{"compound": "gas-phase DEA reaction MoO2ClI + e⁻ → MoO2Cl⁻ + I", "method": "B2GP-PLYP-D3(BJ)//ωB97X-D3(BJ)", "remark": "not checked against measurements; a ground state's spin is unsure", "thermodynamic threshold (T = 0 K) [eV]": 0.87}
{"compound": "gas-phase dissociative electron attachment e⁻ + B(vinyl)Cl2 → BCl2⁻ + C2H3", "method": "PBE0-D3(BJ)//ωB97X-D3(BJ)", "remark": "not checked against measurements", "thermodynamic threshold (T = 0 K) [eV]": 3.69}
{"compound": "gas-phase ion-pair formation e⁻ + GaMe2(OAc) → GaMe2⁺ + OAc⁻ + e⁻", "method": "r2SCAN-D4//ωB97X-D3(BJ)", "remark": "not checked against measurements", "thermodynamic threshold (T = 0 K) [eV]": 7.81}
{"compound": "gas-phase dissociative ionization e⁻ + Bi(vinyl)2 → Bi(vinyl) + C2H3⁺ + 2 e⁻", "method": "ωB97M-V//ωB97X-D3(BJ)", "remark": "not checked against measurements", "thermodynamic threshold (T = 0 K) [eV]": 10.67}
{"compound": "gas-phase dissociative ionization e⁻ + AsH(tBu) → AsH + tBu⁺ + 2 e⁻", "method": "CCSD(T)//ωB97X-D3(BJ)", "remark": "not checked against measurements", "thermodynamic threshold (T = 0 K) [eV]": 9.02}
{"compound": "ionizing collision of an electron with a free GeI3 molecule producing GeI2 + I⁺ + 2e", "method": "ωB97M-V//ωB97X-D3(BJ)", "remark": "not checked against measurements", "thermodynamic threshold (T = 0 K) [eV]": 11.28}
{"compound": "the gas-phase ion-pair formation e⁻ + SiCpCl3 → SiCl3⁻ + Cp⁺ + e⁻", "method": "B2GP-PLYP-D3(BJ)//ωB97X-D3(BJ)", "remark": "not checked against measurements", "thermodynamic threshold (T = 0 K) [eV]": 8.58}
{"compound": "the gas-phase dissociative ionization e⁻ + SbCl2I → SbCl2 + I⁺ + 2 e⁻", "method": "PBE0-D3(BJ)//ωB97X-D3(BJ)", "remark": "not checked against measurements", "thermodynamic threshold (T = 0 K) [eV]": 12.56}
{"compound": "dissociative ionization of gaseous TiCl3(NH3) to TiCl3⁺ + NH3 + 2e⁻ by electron impact", "method": "ωB97M-V//ωB97X-D3(BJ)", "remark": "not checked against measurements", "thermodynamic threshold (T = 0 K) [eV]": 10.46}
{"compound": "the gas-phase dissociative ionization e⁻ + InH(NH3) → InH⁺ + NH3 + 2 e⁻", "method": "PBE0-D3(BJ)//ωB97X-D3(BJ)", "remark": "not checked against measurements", "thermodynamic threshold (T = 0 K) [eV]": 8.31}
{"compound": "ionizing collision of an electron with a free As(O)H2 molecule producing AsH2 + O⁺ + 2e", "method": "CCSD(T)//ωB97X-D3(BJ)", "remark": "not checked against measurements", "thermodynamic threshold (T = 0 K) [eV]": 16.78}
{"compound": "ion-pair production in the gas phase (e + WO2H → W(O)H⁺ + O⁻ + e)", "method": "PBE0-D3(BJ)//ωB97X-D3(BJ)", "remark": "not checked against measurements", "thermodynamic threshold (T = 0 K) [eV]": 13.73}
{"compound": "gas-phase ion-pair formation e⁻ + AlH2(SMe) → AlH2⁺ + SMe⁻ + e⁻", "method": "CCSD(T)//ωB97X-D3(BJ)", "remark": "not checked against measurements", "thermodynamic threshold (T = 0 K) [eV]": 9.20}
{"compound": "the gas-phase dissociative electron attachment e⁻ + SiClBr2I → SiClBr2 + I⁻", "method": "PBE0-D3(BJ)//ωB97X-D3(BJ)", "remark": "not checked against measurements", "thermodynamic threshold (T = 0 K) [eV]": 0.00}
{"compound": "gas-phase dissociative electron attachment e⁻ + AlH3(NCMe) → AlH3⁻ + MeCN", "system": "NCMe: acetonitrile", "method": "r2SCAN-D4//ωB97X-D3(BJ)", "remark": "not checked against measurements", "thermodynamic threshold (T = 0 K) [eV]": 0.40}
{"compound": "the gas-phase dissociative ionization e⁻ + GaMeCl → GaCl⁺ + CH3 + 2 e⁻", "method": "r2SCAN-D4//ωB97X-D3(BJ)", "remark": "not checked against measurements", "thermodynamic threshold (T = 0 K) [eV]": 10.70}